interstitial N at the Σ5 (310)[001] symmetric tilt grain boundary in CsCl-type NiAl (1.29 solute atoms per nm²) was studied in RPBE (remark: not checked against measurements), where its segregation energy from the same sort of site in bulk NiAl (negative if bound) at the most stable site equals -1.25 eV.